First-principles data

CaCu₂Al in R3m; MS-PBEl; density of states N(E) averaged over approximately EF ± 0.2 eV: 0.463 states/eV per atom; average band velocity magnitude at EF: 6.382 10⁵ m/s
Ti₂MoFe(110) slab in P4/mmm, t_film = 8.5 Å; r²SCAN; surface energy σ: 2.61 J/m²
Al₅InGa₂P₂As₆ in Cm; r²SCAN; calculated density: 4.090 g/cm^3; average nearest-neighbor distance: 2.431 Å; length of lattice vector a: 27.24 Å; b: 4.004 Å; unit-cell edge length c: 6.934 Å; lattice parameter β (conventional cell): 104.7 degrees
WRh₃ in Pmmn; r²SCAN; length of lattice vector a: 4.320 Å; b: 5.474 Å; unit-cell edge length c: 4.761 Å; calculated density: 14.53 g/cm^3; average nearest-neighbor distance: 2.670 Å; smallest interatomic separation: 2.667 Å
PbSnS₂ in P2₁/c; GW (G₀W₀@r2SCAN); theoretical band gap: 1.36 eV; vs expt.: PbSnS2 (Pnma): optical gap = 1.05 eV
Fe₂SSe in P4mm; r2SCAN+D3(BJ); density of states N(E) averaged over approximately EF ± 0.4 eV: 0.628 states/eV per atom
CaNbRh₂, (110)-cut slab, ≈9-Å-thick layer, indices in the ordered crystal's lattice basis; rev-vdW-DF2; density of states N(E) averaged over approximately EF ± 0.2 eV: 0.833 states/eV per atom
RbKBi₂O₄(100) slab in C2, t_film = 6.5 Å; HSE06; theoretical band gap: 3.40 eV
TiMoS₂Se₂ in P3m1, P on the S site (P_{S}) (next to 3 Ti), 1 out of 8; r2SCAN+D3(BJ); density of states N(E) averaged over approximately EF ± 0.4 eV: 0.194 states/eV per atom
BaSr₃S₄(110) slab in P4/mmm, t_film = 9.1 Å; r2SCAN+D3(BJ); conduction band minimum below the vacuum level: 1.71 eV
Ti₅Ge₃ in P6₃/mcm, Fe on the Ge site (Fe_{Ge}), 1 out of 12; r²SCAN; length of lattice vector a: 7.525 Å; unit-cell edge length c: 5.197 Å; average distance from the dopant site to its 11 nearest neighbors: 2.690 Å; relative change in volume per atom: -0.671 %
Co25Pb2 in R-3m, far pair; r²SCAN; density of states N(E) averaged over approximately EF ± 0.4 eV: 0.852 states/eV per atom; spin polarization around the Fermi energy: -64.49 %; maximum local spin moment: 1.967 Bohr magnetons